With PBEsol, we obtain for Cs₂ZrF₆ (cesium hexafluorozirconate) (space group P-3m1) a lowest zone-center optical phonon frequency (negative if imaginary) of 50.57 cm-1, a direction-averaged optical dielectric constant of 2.369, a mean long-wavelength refractive index of 1.539 and a signed birefringence (nε − nω) of -0.027. With OFR2, we obtain for CaGa2SiP2N2 (space group Fmm2) (remark: doubtful: the cell and its end members may not have kept one structure) an alloy formation enthalpy from the I-42m parent compounds CaGa₂SiN₄ and CaGa₂SiP₄ of 118.4 meV per atom. With r2SCAN, we obtain for WNb3C4 (space group P-6m2) an E_f of -0.23 eV per atom. With r2SCAN+D3(BJ)-ATM, we obtain for InGa2BSb3P (space group Cm) a volume of 25.0 Å³ per atom. With r2SCAN, we obtain for Ti2PtSi2 (space group Immm) an E_f of -0.88 eV per atom. Calculations on LaHfP₂ (space group R-3m) with r2SCAN yield an E_f of -1.61 eV per atom. With r2SCAN, we obtain for RuCuGaAl (space group F-43m) (on the lattice of RuPdGaAl) a mean nearest-neighbor separation of 2.610 Å and an average distance from the Cu site to its 8 nearest neighbors of 2.610 Å. Calculations on zinc-blende cadmium selenide (biaxial ε∥ = +1%, (110) plane) with LDA yield a total energy per atom referenced to zero strain of 1.301 meV per atom and an average in-plane normal stress (+ tensile, − compressive) of 0.851 GPa. Calculations on Ca2GaSn (space group P4/mmm) with PBEsol yield a volume of 25.7 Å³ per atom. Calculations on YLuOs₄Si₄ (space group Cmmm) with PBEsol yield a compression modulus of 187 GPa. With LDA+SOC, we obtain for Pt₈NiPd (space group P4/m) (biaxial ε∥ = -1.6%, (001) plane) a DOS within ~0.2 eV of EF of 1.655 states/eV per atom, a highest spin moment of any atom of 0.355 Bohr magnetons and a max. abs. orbital moment on a single atom of 0.032 Bohr magnetons. Calculations on Ba₄P₂IBr (space group P2/m) with PET-OMat-S (machine-learned potential) yield a lowest zone-center optical phonon frequency (negative if imaginary) of 45.63 cm-1.